TASK on r2SCAN+rVV10 geometries predicts that γ-InSe (R3m) with 3.12 at.% of the Se sublattice occupied by As (5.3×10^20 cm^-3) (bulk layered crystal, periodic neutral dopants, site beside 3 In (lower half of its layer, along z), undoped r2SCAN+rVV10 lattice, site symmetry 3m, no SOC) (remark: not checked against measurements; another form is close in energy, and other methods may prefer it) has an impurity scattering potential for holes (rms matrix element times cell volume) at q = 0.52 Å⁻¹ and 0.36 eV from the valence band edge of 240 eV Å³.

r²SCAN gives Ga_Hf-Vac_O in HfZrO4 (Pc, monoclinic) (on the O sublattice with 2 Hf and 1 Zr neighbours, average bond length 2.11 Å, total magnetization 0 μB for q = +1 and 1 μB for q = 0, in a metastable structure at q = +1) (remark: one charge is never the lowest (negative U); such energies were too low in their lab check) a vertical luminescence energy for conduction-band electron capture, initial defect charge +1 of 0.15 eV and a Franck-Condon photoionization energy for electron release from charge 0 of 2.59 eV.

r2SCAN+rVV10 gives the reaction Ga-O + H2 → Ga-H + H-O of one molecule with one Ga-O bond in a-Ga2O3 (for one representative 1.87 Å Ga–O bond, attacked Ga coordinated by 4 O, leaving O by 3 Ga, at 111° and 121° to the breaking bond) (remark: a learned potential made the glass; other bonds change too) a zero-point energy correction to the pre-reaction complex energy (relative to the free gas and the empty glass) of 0.21 eV.

r²SCAN gives Cu on Ti's site in anatase TiO2 (I41/amd) (net spin 5 μB at charge +2 and 4 μB at charge +1) (remark: the same atoms are lower as another defect; the host also self-traps holes; from an extrapolated curve; such barriers missed their lab check, and real ones can be far lower) a classical hole-capture energy barrier from the crossing of the configuration-coordinate curves, initial charge +1 of 0.15 eV and a Marcus barrier for hole capture in charge state +1 of 0.16 eV.

one-shot HSE06 on r2SCAN+rVV10 orbitals and geometries predicts that a free-standing (111) film of 5 cation layers cut from polar orthorhombic (Pca21) HfO2 (polar axis c, with 3 HCl taken up on each face per 45 Å² cell) (remark: not checked against measurements; sensitive to the arrangement of H; the k-mesh can miss a band edge) has a χ (bulk CBM, P⁺ surface) of 1.42 eV.

optB86b-vdW on r2SCAN geometries predicts that Ga_i diffusion in HfN (Fm-3m, cubic) (remark: not checked against measurements; a lower path may be missing) has a migration barrier in all three dimensions of 3.40 eV, a solution energy at the highest saddle point, relative to bulk Ga of 11.91 eV and an E_m for the direct interstitial mechanism, solute never residing on a host site of 0.59 eV.

rev-vdW-DF2 predicts that the band of the C-H stretch of CH3 bonded to C (the higher in wavenumber of 2 such; one mode per cell) at the reacting site after the step Pt(MeCp)Me3 → Pt(MeCp)Me2* + Me* on bare Ir(111) (1.0 nm² cell) (remark: such values missed their lab check in r2SCAN+rVV10; other bonds also changed, which the equation doesn't show; the product may have lower forms) has a harmonic vibrational frequency of 2957 cm⁻¹.

LAK on r2SCAN geometries gives an H atom (neighbours Zn at 1.70 Å (which has 4 O), Zn at 1.74 Å (4 O), In at 2.39 Å (3 O); nearest O at 2.74 and 2.82 Å) at an O vacancy holding one H (charge -1; as H on metal; the missing O was bonded to 2 In and 1 Zn; nearest metals In at 1.4 Å, In at 2.0 Å, Zn at 3.1 Å, Zn at 3.2 Å and In at 3.7 Å) in amorphous InZnO_x (In/Zn = 2/1) (remark: such values missed their lab check, which had only other elements; a learned potential made the glass; metals trap two of the electrons, and in HSE06 such forms are almost never as stable as charge +1; includes a lasting rearrangement of the glass; the sign means little, as η is near 1) a NQCC C_Q for ²H of -0.042 MHz and an asymmetry parameter η of the electric field gradient tensor of 0.95.

r2SCAN on HSE06 geometries gives the point defect B_N in BN (F-43m, cubic) (charge +3, spin 1/2, about C1 symmetry, nucleus: B with 3 N at 1.52 to 1.57 Å and 1 B at 1.74 Å, 1.74 Å from the atom with the most spin) (remark: this charge is never the stable one) a ¹¹B quadrupolar coupling constant C_Q of 0.91 MHz and an atomic spin population (Voronoi partitioning) of 0.181 electrons.

r2SCAN+rVV10 predicts that wurtzite Al0.75Sc0.25N with compensating vacancies on 2.08% of the cation sites and compensating vacancies on 2.08% of the N sites (stress-free, one quasi-random Al35Sc12N47 cell, uniform polarization reversal through the layered hexagonal structure) has a V_TS per cation of 21.37 Å³, a c/a ratio at the saddle point of 1.285 and a theoretical E_gap (at the transition state) of 1.65 eV.

optB88-vdW//rev-vdW-DF2 gives the elementary step RuCl(CO)* → RuCl* + CO* on RuAl(110) with mixed Al/Ru termination (remark: this method puts whole depositions too far uphill) a ΔE of reaction with adsorbates at infinite separation of -0.33 eV.

HSE06-D3(BJ)//r2SCAN+rVV10 with a CCSD(T) cluster correction gives the etch step (*Ge)GeH2Cl + H2O(g) → *GeH + GeH2Cl(OH)(g) (H2O breaking the last Ge-Ge back bond) on Ge(111), with one H on each top Ge atom (1.25 nm² cell) (remark: not checked against measurements) a ΔE_ads prior to reaction (< 0 when bound) of -0.20 eV, a reaction energy ΔE_r (free reactants → free products) of 0.51 eV, a ΔE_rxn from isolated reactants to adsorbed products (before desorption) of 0.25 eV and a desorption energy of the gas-phase product of 0.26 eV.

PBEsol gives a supported Pd5 cluster on the bare (10-10) facet of ZnO in the wurtzite (B4) structure (no reaction with the surface) (remark: the same calculation in r2SCAN+rVV10 missed its lab check; the flat form isn't level) a total energy difference, heaped or upright configuration minus flat-lying configuration of -0.06 eV.

RPBE gives Sn at the Σ5 (310)[001] symmetric tilt grain boundary in bcc W (one solute atom per 0.79 nm²) (remark: the same calculation in r2SCAN missed its lab check) a ΔE_seg for the most stable segregation site, bulk W substitutional reference (negative = attractive) of -1.02 eV.

PBEsol on HSE06 geometries gives the point defect Ti_Ga in zinc-blende GaP (F-43m, cubic) (charge -1, spin 1, about Td symmetry, nucleus: Ti with 4 P at 2.45 Å, part of the defect and with the most spin) (remark: transition-metal guests' couplings missed their lab check; the orbital term is left out, and may be large) a ⁴⁷Ti anisotropic hyperfine coupling b (A∥ = a + 2b) of 0.00 MHz.

DD-r2SCAN predicts that Be_Ga-Vac_Ga in wurtzite GaN (total magnetization (μB): 2 for q = +2, 1 for q = +1) (remark: the same atoms are lower as another defect; from an extrapolated curve; such barriers missed their lab check, and real ones can be far lower) has a classical activation energy for electron capture at charge +2, from the CC diagram of 1.75 eV and a classical hole-capture energy barrier from the crossing of the configuration-coordinate curves, initial charge +1 of 0.01 eV.

transition-state theory on RPBE//r2SCAN+rVV10 gives the reaction O-SiHCl2* + H2O2 → O-SiCl2(OH)* + H2O (oxidant's insertion; following O-H* + SiHCl3 → O-SiHCl2* + HCl; the grafted Si is bonded to one O of the surface) on hydroxylated α-cristobalite SiO2(101) (single silanols, 4.9 OH/nm²) (simulation cell of area 1.63 nm²) (remark: not checked against measurements; a lower path may exist) a log10 surface reaction rate constant (s⁻¹, from the adsorbed state, 300 °C) of 4.0 and a log10 surface reaction rate constant (s⁻¹, from the adsorbed state, 400 °C) of 5.2.

HSE06 + transition-state theory with a kT/h prefactor gives a Si dangling bond (backed by two Si and one Ge, a centre of the Pb family) near the interface of Si0.75Ge0.25(001)/SiO2 interface with Si0.75Ge0.25 pseudomorphically strained to Si (0.9 Å into the Si0.75Ge0.25 from interface 1, total charge 0, reaction: Si-H + H2S → Si-SH + H2) (remark: one path at one site in one model; the products have a lower arrangement; not checked against measurements) a log10 of the ZPE-corrected reverse rate constant in s⁻¹ at 125 °C of -0.9 and a log10 of the ZPE-corrected reverse rate constant in s⁻¹ at 400 °C of 5.0.

G0W0@ωB97X-D3(BJ)//ωB97X-D3(BJ) gives gaseous MgCp(SH) (name: (cyclopentadienyl)(sulfanyl)magnesium) a binding energy of occupied level 1, counted from the highest, with levels of like energy grouped of 9.0 eV.

rev-vdW-DF2 predicts that adsorbed CH3OH splitting into adsorbed CH3 and OH on Ru(0001) predosed with 1.9 (Cp) per nm² (A = 1.59 nm²) has a carbon-oxygen distance in the activated complex (bond being broken) of 2.08 Å, a modulus of the imaginary harmonic frequency of the transition structure on a rigid slab of 473 cm⁻¹, a net atomic Bader charges summed over the adsorbate in the transition state of -0.38 e and a zero-point energy correction to the forward activation energy of -0.18 eV.

rev-vdW-DF2 predicts that SiH2Cl2 adsorbed on Ni-terminated δ-Ni2Si(100) (axes b < a < c) precovered with 22.9 Ni per nm² (A = 1.05 nm²) (remark: this method missed its lab check on clean surfaces; an adsorbed state may be short-lived; it may split as it lands) has an adsorption energy (negative values indicate binding) of -0.97 eV.

HSE06 at r2SCAN's lattice predicts that F_O-H_i in ZrSiO4 (I4_1/amd, tetragonal) (charge 0, C1 symmetry, local vibrational mode: the 3rd highest of 4, in a phonon gap) (remark: its lab check passed, but had no case like this) has a harmonic frequency of 845 cm⁻¹.

PW6B95-D3(BJ)//ωB97X-D3(BJ) predicts that the post-reaction complex of the gas-phase protolysis Pt(CH2CHCH2)2 + CH3SH → Pt(CH2CHCH2)(CH3S) + CH3CHCH2 (multiplicity: singlet) (remark: not checked against measurements) has an enthalpy at 298 K with respect to the infinitely separated reactants of -90.1 kJ/mol.

RPBE//rev-vdW-DF2 gives the reaction SiH2Br2* → SiHBr2* + H* on Si-terminated Mo5Si3(110) (remark: it probably has a faster way to split; no saddle was found on the path) a barrier along the proposed path, relative to the adsorbed reactant of 0.01 eV and an E_max(proposed path) − E(gas-phase reactant) of -0.47 eV.